First-principles data

Formula; Symmetry; Case; Method; Remark; Result
tetragonal Mo3B2 (110); P4/mbm, No. 127; terminated by a half layer of B, with Mo beneath and, on the other side, terminated by a half layer of B, with Mo2B2 beneath; r2SCAN; -; "mean specific surface energy 3.17 J/m^2; directionally averaged mean tensile surface stress f 3.8 N/m"
tetragonal Mg2CdZn2Te5; I-4m2, No. 119; Mg-site Li; r²SCAN+rVV10 with HSE06 band edges; further charges may be stable; "number of unpaired electrons per defect of charge 0 1; number of unpaired electrons per defect of charge -1 0.00"